{"formula": "Tl3WO3F3", "sg": "R3", "xc": "r²SCAN", "remark": "doubtful: it relaxed to a cell whose proportions differ from the given one's by over 8%", "mh* (harmonic average over directions) [m_0]": 2.758}
{"formula": "Li3BiSe4", "sg": "Cmmm", "xc": "LDA", "density of electronic states g(E) within roughly 0.2 eV on either side of the Fermi level [states/eV per atom]": 0.240}
{"formula": "Y5Pb2O12", "sg": "C2/m", "xc": "SevenNet-0 (machine-learned potential)", "isotropic shear modulus μ (Hill approximation) [GPa]": 47.37, "E_Hill [GPa]": 125.8, "Poisson's ratio (Hill)": 0.328, "longitudinal wave speed cL in a polycrystal [km/s]": 5.439, "vt (polycrystal) [km/s]": 2.753, "Debye temperature from elastic constants [K]": 375.1}
{"formula": "CaPtP6", "sg": "C2/m", "case": "on the lattice of SrPtP6", "xc": "LDA", "remark": "doubtful: the gap is so narrow that the bands may be crossed or inverted", "computed band gap [eV]": 0.1}
{"formula": "SiTe", "sg": "C2", "case": "[100] axis strained uniaxially by +1%", "xc": "r2SCAN+D4", "computed lowest direct bandgap [eV]": 0.659}
{"formula": "CuPN2", "sg": "I-42d", "case": "[001] axis strained uniaxially by -2.4%", "xc": "DD-PBE0", "strong optical absorption onset E_onset at 10 μm⁻¹ [eV]": 4.556, "optical reflectance for 589 nm light [%]": 16.11, "refractive index n (λ = 589 nm)": 2.341, "Im(ñ) at 589 nm": 0.000, "refractive index n (λ = 193 nm)": 2.550, "Im(ñ) at 193 nm": 0.924}
{"formula": "IrPt2PdSi4", "sg": "Pm", "case": "[001] axis strained uniaxially by -2.4%", "xc": "r2SCAN+rVV10", "density of electronic states g(E) within roughly 0.2 eV on either side of the Fermi level [states/eV per atom]": 0.213}
{"formula": "CsRbPtH4", "sg": "I-4m2", "case": "[100] axis strained uniaxially by +2%", "xc": "PBEsol", "E_strained − E_unstrained [meV atom⁻¹]": 0.277, "applied uniaxial stress (σ > 0 for tension) [GPa]": 0.206}
{"formula": "LaPtSbO6", "sg": "P-31m", "xc": "SevenNet-0 (machine-learned potential)", "vt (polycrystal) [km/s]": 2.269, "Debye temperature from elastic constants [K]": 311.5}
{"formula": "NbCu2Al", "sg": "P4/mmm", "xc": "OFR2", "remark": "doubtful", "density of electronic states g(E) within roughly 0.2 eV on either side of the Fermi level [states/eV per atom]": 0.533, "⟨vF⟩ [10⁵ m/s]": 5.468}
{"formula": "Ga4AlBP4Sb2", "sg": "Cm", "xc": "r²SCAN", "density [g/cm^3]": 4.474, "mean distance to the closest neighbouring atom [Å]": 2.257, "lattice parameter a [Å]": 6.790, "lattice constant b [Å]": 11.66, "cell parameter along the c axis [Å]": 6.788, "β (conventional cell) [degrees]": 109.1}
{"formula": "rhombohedral BiFeO3", "sg": "R3c", "case": "under +3.6% shear between [0001] and [11-20]", "xc": "PBEsol+DMFT", "highest long-lived on-site d-electron moment in the paramagnetic (PM) phase [μ_B]": 4.685, "largest instantaneous d-shell magnetic moment [μ_B]": 4.714}
{"formula": "C6H14O5", "sg": "C2", "case": "at 6 GPa", "xc": "HSE06+D3(BJ)", "lowest zone-centre optic mode frequency (negative when imaginary) [cm^-1]": 77.76}
{"formula": "RuAsSe", "sg": "P2_1", "xc": "PBEsol", "me* [m_0]": 0.66}
{"formula": "Ti2FeIr2PdAl2", "sg": "P-4m2", "xc": "PET-OMat-S (machine-learned potential)", "C44 [GPa]": 107.6, "Poisson's ratio (Hill)": 0.365, "longitudinal wave speed cL in a polycrystal [km/s]": 5.193, "vt (polycrystal) [km/s]": 2.394, "Debye temperature from elastic constants [K]": 332.1}
{"formula": "B2 TaMo", "xc": "PBEsol", "remark": "without LO-TO splitting", "highest-frequency Γ mode without LO–TO splitting [cm^-1]": 229}